We ran DFT (r2SCAN) on monoclinic tridymite (silicon(IV) oxide) (Cc) and found that its enthalpy of formation is -3.01 eV atom⁻¹. In the lab, SiO2 (alpha, P3121) shows a formation enthalpy of -910.94 kJ/mol (298 K).
When PrNdW2N6 (R3) is calculated with r²SCANh, the atomic volume is 12.7 Å3/atom.
We ran DFT (r2SCAN) on Mo2GeAs(20-21) (P-6m2) and found that its γ_surf is 1.66 J/m².
We ran r²SCAN+rVV10 on TaWSi4 (P4/mmm) and found that its atomic volume is 13.8 Å3/atom.
We ran hybrid DFT (HSE06) on Ga9Al3O17 (R3m) and found that its calculated bandgap energy is 3.76 eV.
We ran DFT (r2SCAN) on LiBO2 (lithium metaborate) (Pnma) and found that its enthalpy of formation is -2.54 eV atom⁻¹. Measurements on LiBO2 (P21/c) find a formation enthalpy of -246.7 kcal/mol (298 K).
We ran r²SCAN+rVV10 on ordered Mg0.25Cd0.25Zn0.5Te (I-42m) and found that its enthalpy of formation is -0.64 eV atom⁻¹.
We ran DFT (r2SCAN) on pyrite platinum dinitride and found that its enthalpy of formation is 0.35 eV atom⁻¹.
When NaBaNb2O6 (Fm-3m) is calculated with DFT (r2SCAN), the atomic volume is 13.1 Å3/atom.
When ordered TlIn1.5Ga1.5Te7 (I-4) (temperature: 300) is calculated with Boltzmann equation in PET-MAD, on a structure that the potential relaxed and DFT didn't, the mean lattice thermal conductivity κL at 300 K (BTE, machine learning potential) is 0.33 W/m-K, the κL along the highest-κL direction (BTE, MLIP, 300 K) is 0.40 W/m-K, the smallest eigenvalue of κ_lat (ML potential, phonon BTE, T = 300 K) is 0.29 W/m-K, the κL,max/κL,min at 300 K (MLIP, BTE) is 1.37, the orientation-averaged phonon thermal conductivity at 300 K excluding phonon-isotope scattering (BTE with MLIP force constants) is 0.33 W/m-K and the average phonon linewidth-to-frequency ratio at 300 K from the Boltzmann transport equation with a machine-learned interatomic potential is 4.24 %.
We ran hybrid DFT (HSE06) on calciotantite (CaTa4O11) and found that its enthalpy of formation is -3.06 eV atom⁻¹.
We ran r²SCAN+U on FePt2SbO8 (P2) and found that its net spin moment is 0.00 μ_B/atom.